DFT results

ordered Hf0.75Ti0.25B (Cmmm, No. 65) (pressure: 3 GPa) was studied in r²SCAN, where its electronic density of states near the Fermi level (within about 0.2 eV) equals 0.489 states/eV per atom.

Within GGA-PBEsol, SnSiO4 (P21) (-0.5% biaxial strain in the (010) plane) is found to have a CBM effective mass of 0.52 m0.

Within r²SCAN, anhydrite (CaSO4) (ε = +1.6% along [100], all other strain components zero) (remark: doubtful) is found to have a hole effective mass (harmonic mean over directions) of 4.036 m0.

Within GW (G0W0 from PBE), ilmenite-type LiNbO3 is found to have a computed lowest direct bandgap of 5.756 eV. In experiments on LiNbO3 (R3c), the smallest direct gap is 3.8 eV (single crystal, optical absorption).

Within GGA-PBEsol, PtPd2Ni5Si8 (Pm, No. 6) is found to have an atomic volume of 12.9 Å³ per atom.

Within PBE+U, K2Mn6O7 (P42/mnm) is found to have a magnetic moment of 0.00 μB/atom.

Mg2HgZnO4 (I4mm, No. 107) was studied in MACE-MPA-0 (machine-learned potential), where its atomic volume equals 11.9 Å³ per atom.

Li2SeO3 (Cc, No. 9) was studied in WC, where its computed band gap Eg equals 3.63 eV.